r²SCAN+D3(BJ)-ATM run on GaSiGe2C3N [No. 6] finished: atomic volume = 11.3 Å3/atom